Q: What does transition-state theory on r2SCAN+rVV10 give for the etch step SF6(g) → 3 F (each on 1 Si) + SF3 (near the surface, with no covalent bond to it), where the SF3 is held as a cation (SF6 breaking its S-F bond) on CoSi₂(111) (clean, Si-Co-Si termination) (1.10 nm² cell) (remark: not checked against measurements)?
A: The log10 of the rate in s⁻¹ at which a free site reacts over the barrier with the gas at 1 Torr, 25 °C is -3.9, the log10 of the rate in s⁻¹ at which a free site reacts over the barrier with the gas at 1 Torr, 250 °C is -0.7, the log10 of the rate in s⁻¹ at which a free site reacts over the barrier with the gas at 1 Torr, 600 °C is 1.2, the log10 of the rate constant (s⁻¹) from the adsorbed state at 25 °C is 3.6 and the log10 of the rate constant (s⁻¹) from the adsorbed state at 250 °C is 7.8.

Task: estimate the transition-state theory on r2SCAN+rVV10 result for the etch step Br2(g) → Br (on 1 O) + Br (on 1 Ti) (Br2 breaking its Br-Br bond) on anatase TiO₂ (101) surface without adsorbates (1.16 nm² cell) (remark: not checked against measurements; a lower path may exist).
Answer: log base 10 of the number of barrier crossings per second per open site from the gas at 25 °C and 1 Torr -8.4, log base 10 of the number of barrier crossings per second per open site from the gas at 250 °C and 1 Torr -3.8, log base 10 of the number of barrier crossings per second per open site from the gas at 600 °C and 1 Torr -1.3, log10 of the rate constant in s⁻¹ for reaction from the adsorbed state at 25 °C -6.1, log10 of the rate constant in s⁻¹ for reaction from the adsorbed state at 250 °C 1.8 and log10 of the rate constant in s⁻¹ for reaction from the adsorbed state at 600 °C 6.0

Q: What does transition-state theory on HSE06-D3(BJ)//r2SCAN+rVV10 give for the reaction AlCl3(g) → AlCl2* + Cl* (dissociative adsorption; AlCl2 goes to the Si atom and Cl to the C atom) at an atom of a step's edge and a top atom bonded to it (bare Si and bare C) on otherwise H-covered 4H-SiC(000-1) with bilayer steps (2.62 nm² cell) (remark: r2SCAN+rVV10 missed its lab check on barriers)?
A: The decadic logarithm of the rate per available site in 1/s, from the gas phase over the barrier, at 1 Torr and 1350 °C is 3.4, the decadic logarithm of the rate per available site in 1/s, from the gas phase over the barrier, at 1 Torr and 1600 °C is 3.3, the log10 of the rate constant in s⁻¹ from the adsorbed state at 1100 °C is 2.3, the log10 of the rate constant in s⁻¹ from the adsorbed state at 1350 °C is 4.1 and the log10 of the rate constant in s⁻¹ from the adsorbed state at 1600 °C is 5.4.

Task: estimate the transition-state theory on r2SCAN+rVV10 result for the reaction AsH3(g) → AsH2* + H* (dissociative adsorption) at the two atoms of one dimer (bare Si and bare Si) on clean strained Si(001)-(2×1), ε∥ = +3.0% (2.51 nm² cell) (remark: this method missed its lab check on barriers).
Answer: decadic logarithm of the rate per available site in 1/s, from the gas phase over the barrier, at 1 Torr and 800 °C 4.5, decadic logarithm of the rate per available site in 1/s, from the gas phase over the barrier, at 1 Torr and 1000 °C 4.3, log10 of the rate constant in s⁻¹ from the adsorbed state at 400 °C 9.2, log10 of the rate constant in s⁻¹ from the adsorbed state at 600 °C 10.0, log10 of the rate constant in s⁻¹ from the adsorbed state at 800 °C 10.5 and log10 of the rate constant in s⁻¹ from the adsorbed state at 1000 °C 10.9

Q: What does transition-state theory on r2SCAN+rVV10 give for the etch step (*Ge)(*GeH)2GeF + H2O(g) → (*Ge)(*GeH)GeF(OH) + *GeH2 (H2O breaking the Ge-Ge chain bond) on H-covered Ge(110) with one adatom bound to each topmost Ge (1.36 nm² cell) (remark: this method missed its lab check on barriers)?
A: The log base 10 of the number of barrier crossings per second per open site from the gas at 25 °C and 1 Torr is -22.9, the log base 10 of the number of barrier crossings per second per open site from the gas at 250 °C and 1 Torr is -12.0, the log base 10 of the number of barrier crossings per second per open site from the gas at 600 °C and 1 Torr is -6.1, the log10 of the rate constant in s⁻¹ for reaction from the adsorbed state at 25 °C is -18.0, the log10 of the rate constant in s⁻¹ for reaction from the adsorbed state at 250 °C is -5.4 and the log10 of the rate constant in s⁻¹ for reaction from the adsorbed state at 600 °C is 1.3.

Q: What does transition-state theory on r2SCAN+rVV10 give for the ligand transfer O* + SOCl2 → O-SOCl* + Cl*, which hands Cl to a top In atom (originally bonded to 5 O) on (111)-oriented bixbyite In₂O₃ with a clean surface (1.78 nm² cell) (remark: not checked against measurements; the barrier may be largely the molecule's release from another site; the ligand ends on another atom)?
A: The log10 of the rate in s⁻¹ at which a free site reacts over the barrier with the gas at 1 Torr, 250 °C is 4.5, the log10 of the rate in s⁻¹ at which a free site reacts over the barrier with the gas at 1 Torr, 350 °C is 3.9, the log10 of the rate constant (s⁻¹) from the adsorbed state at 150 °C is 5.4, the log10 of the rate constant (s⁻¹) from the adsorbed state at 250 °C is 6.9 and the log10 of the rate constant (s⁻¹) from the adsorbed state at 350 °C is 7.9.

Q: What does transition-state theory on HSE06-D3(BJ)//r2SCAN+rVV10 give for the etch step *AsH + HF(g) → F (on 2 Ga) + *AsH-H (HF splitting its H-F bond) on GaAs(100)-(2×2), ending in As dimers with one H each (1.28 nm² cell) (remark: not checked against measurements)?
A: The log10 of the rate in s⁻¹ at which a free site reacts over the barrier with the gas at 1 Torr, 25 °C is -9.0, the log10 of the rate in s⁻¹ at which a free site reacts over the barrier with the gas at 1 Torr, 250 °C is -4.0, the log10 of the rate in s⁻¹ at which a free site reacts over the barrier with the gas at 1 Torr, 600 °C is -1.2, the log10 of the rate constant (s⁻¹) from the adsorbed state at 25 °C is -4.4, the log10 of the rate constant (s⁻¹) from the adsorbed state at 250 °C is 2.4 and the log10 of the rate constant (s⁻¹) from the adsorbed state at 600 °C is 6.0.

Task: estimate the transition-state theory on HSE06-D3(BJ)//r2SCAN+rVV10 result for the ligand transfer F* + Hacac → acac* + HF, which hands acac to a top Si atom (originally bonded to 3 O and 1 F) on α-cristobalite SiO₂(101), θ(F) = 4.9 nm⁻² (1.63 nm² cell) (remark: r2SCAN+rVV10 missed its lab check on barriers; the products lie above the transition state).
Answer: log10 of the rate in s⁻¹ at which a free site reacts over the barrier with the gas at 1 Torr, 150 °C -9.3, log10 of the rate in s⁻¹ at which a free site reacts over the barrier with the gas at 1 Torr, 250 °C -7.5, log10 of the rate in s⁻¹ at which a free site reacts over the barrier with the gas at 1 Torr, 350 °C -6.4, log10 of the rate constant (s⁻¹) from the adsorbed state at 150 °C -2.4, log10 of the rate constant (s⁻¹) from the adsorbed state at 250 °C 0.3 and log10 of the rate constant (s⁻¹) from the adsorbed state at 350 °C 2.2

Q: What does transition-state theory on rev-vdW-DF2//r2SCAN+rVV10 give for the reaction SiH2Cl2(g) → SiHCl2* + H* (dissociative adsorption) at the two atoms of one dimer (bare Si and bare Si) on clean Si(001)-2×1, with one Ge atom in the nearest like top site that isn't bonded to the site (2.36 nm² cell) (remark: r2SCAN+rVV10 missed its lab check on barriers)?
A: The decadic logarithm of the rate per available site in 1/s, from the gas phase over the barrier, at 1 Torr and 400 °C is 2.0, the decadic logarithm of the rate per available site in 1/s, from the gas phase over the barrier, at 1 Torr and 600 °C is 1.9, the decadic logarithm of the rate per available site in 1/s, from the gas phase over the barrier, at 1 Torr and 800 °C is 1.8, the decadic logarithm of the rate per available site in 1/s, from the gas phase over the barrier, at 1 Torr and 1000 °C is 1.8, the log10 of the rate constant in s⁻¹ from the adsorbed state at 400 °C is 9.6 and the log10 of the rate constant in s⁻¹ from the adsorbed state at 600 °C is 10.1.

Q: What does transition-state theory on HSE06-D3(BJ)//r2SCAN+rVV10 give for the etch step (*N)2SiF2 + HF(g) → (*N)SiF3 + *NH (HF breaking the Si-N back bond; once the site has reacted with 1 HF; the site also has a dative bond to *NH2) on F/NH-terminated β-Si₃N₄(0001) (6.0 F/nm², 6.0 NH/nm²) (1.50 nm² cell) (remark: r2SCAN+rVV10 missed its lab check on barriers)?
A: The log base 10 of the number of barrier crossings per second per open site from the gas at 25 °C and 1 Torr is -9.7, the log base 10 of the number of barrier crossings per second per open site from the gas at 250 °C and 1 Torr is -4.6 and the log base 10 of the number of barrier crossings per second per open site from the gas at 600 °C and 1 Torr is -1.8.

Task: estimate the transition-state theory on HSE06-D3(BJ)//r2SCAN+rVV10 result for the etch step *Al + *OH + HBr(g) → *Al-Br + H2O(g) (HBr turning OH into H2O) on AlN(101̄0) passivated with a single OH on every outermost Al and a single H on every outermost N (0.93 nm² cell) (remark: not checked against measurements; a barrierless path may exist; a higher saddle may lie on the way; the saddle covers only a later part of the step; the surface is metastable, as it has a lower form).
Answer: log base 10 of the number of barrier crossings per second per open site from the gas at 25 °C and 1 Torr 3.1, log base 10 of the number of barrier crossings per second per open site from the gas at 250 °C and 1 Torr 2.5, log base 10 of the number of barrier crossings per second per open site from the gas at 600 °C and 1 Torr 2.3, base-10 logarithm of the rate constant k (s⁻¹) for crossing the activation barrier from the initial state of the reaction path at 25 °C -0.5, base-10 logarithm of the rate constant k (s⁻¹) for crossing the activation barrier from the initial state of the reaction path at 250 °C 5.2 and base-10 logarithm of the rate constant k (s⁻¹) for crossing the activation barrier from the initial state of the reaction path at 600 °C 8.3

Task: estimate the transition-state theory on HSE06-D3(BJ)//r2SCAN+rVV10 result for the ligand transfer F* + BBr3 → Br* + BFBr2, which hands Br to a top Hf atom (originally bonded to 5 F and 3 O) on fluorinated (1̄11) facet of m-HfO₂ carrying 18.3 F per square nanometre (1.31 nm² cell) (remark: r2SCAN+rVV10 missed its lab check on barriers; a lower path may exist; a surface atom is also pulled from its site; the starting site has a lower form; the surface is metastable, as it has a lower form).
Answer: log10 of the rate in s⁻¹ at which a free site reacts over the barrier with the gas at 1 Torr, 150 °C -2.1, log10 of the rate in s⁻¹ at which a free site reacts over the barrier with the gas at 1 Torr, 250 °C -1.5, log10 of the rate in s⁻¹ at which a free site reacts over the barrier with the gas at 1 Torr, 350 °C -1.1, log10 of the rate constant (s⁻¹) from the adsorbed state at 150 °C 3.2, log10 of the rate constant (s⁻¹) from the adsorbed state at 250 °C 4.9 and log10 of the rate constant (s⁻¹) from the adsorbed state at 350 °C 6.1